## CoSi2(110)–single-layer antimonene interface
r2SCAN+rVV10 with HSE06 band edges results
remark: the sheet didn't stay whole; this method failed a lab check: a barrier's change between two contacts, against spectra
n-type SBH: 0.910 eV
p-type SBH: 0.560 eV

## Sn(100) on SrHfO3(001) (orthorhombic perovskite structure)
r2SCAN+rVV10 with HSE06 band edges results
n-type SBH: 1.86 eV

## SiGe (37.5% Ge)/Si interface (substrate: Si(110))
HSE06 + spin-orbit coupling results
CBO (second layer relative to the first layer): -0.0807 eV
VBO (first layer relative to the second layer): 0.408 eV
theoretical E_g(first layer): 0.795 eV
theoretical E_g(second layer): 1.12 eV

## fcc Co(111) on hexagonal MoS2(0001)
r2SCAN+rVV10 results
shortest nearest-neighbor distance across the interface: 2.17 angstrom
interface dipole: 0.374 eV

## cubic LuS(100) on cubic ScS(100)
r2SCAN+rVV10 results
work of separation (WoS): 1.60 J m⁻²
shortest nearest-neighbor distance across the interface: 2.64 angstrom
Φ(film) − Φ(substrate): -0.280 eV

## I4/mcm W5Si3(101) on R-3m Ba3P2O8(0001)
r2SCAN+rVV10 with HSE06 band edges results
remark: this method failed a lab check: a barrier's change between two metals on one substrate
n-type SBH: 2.81 eV
p-type SBH: 4.24 eV

## InAsSb (18.75% Sb)/InAs interface (substrate: InAs(001))
HSE06 + spin-orbit coupling results
CBO (second layer relative to the first layer): -0.0530 eV
VBO (first layer relative to the second layer): 0.241 eV
theoretical E_g(first layer): 0.112 eV
theoretical E_g(second layer): 0.300 eV

## tetragonal NaMgAs(101) on orthorhombic SnS(100)
r2SCAN+rVV10 results
work of separation (WoS): 0.639 J m⁻²
shortest nearest-neighbor distance across the interface: 2.59 angstrom
interface dipole: -0.990 eV

## cubic AuZn(100) on cubic CdS(110)
r2SCAN+rVV10 results
shortest nearest-neighbor distance across the interface: 2.25 angstrom
interface dipole: -0.542 eV

## BaCdO2 (space group Pnma)
r2SCAN+rVV10 results
ρ_calc: 7.02 g/cc
signed distance to the hull of all other phases (positive above): -21 meV per atom
cohesive energy E_c: 4.43 eV per atom

## fcc Pt(111) on rhombohedral La4Ti3O12(0001)
r2SCAN+rVV10 results
shortest nearest-neighbor distance across the interface: 2.38 angstrom
interface dipole: 2.87 eV

## SrZrO3 (space group Pnma)
r²SCAN results
modulus of rigidity: 90 GPa
Young's modulus E: 227 GPa
experiment: Young's modulus = 170 GPa (perovskite)

## Sr2Cu3O5 (space group Cmmm)
r2SCAN+rVV10 results
largest atomic magnetic moment: 0.50 μB
saturation magnetization: 0.00 T

## LaOCl/antimonene bilayer
r2SCAN+rVV10 results
interlayer binding energy: 10.1 meV/Å^2
interlayer distance d: 3.58 angstrom
interface dipole: -0.103 eV

## cubic TiN(100) on pyrite-type RuTe2(100)
r2SCAN+rVV10 results
shortest nearest-neighbor distance across the interface: 2.92 angstrom
interface dipole: -1.75 eV

## Ni3FeSe4 (space group P-3m1)
r²SCAN results
largest atomic magnetic moment: 3.26 μB
saturation magnetization: 0.179 T
absolute spin polarisation at the Fermi level: 69 %